DFT results

## Ta₈BP₃ (space group P422)
SCAN+rVV10 results
remark: doubtful: it includes the strain energy of another functional's geometry
energy of mixing from Ta2B and Ta2P in the I4/mcm structure: -25.14 meV/atom